{"compound": "WGeSi", "space_group": "I4mm", "system": "neutral W vacancy, periodic cell with 27 atoms", "method": "DFT-PBEsol", "D(E) averaged from about 0.4 eV below to about 0.4 eV above E_F [states/eV per atom]": 0.200}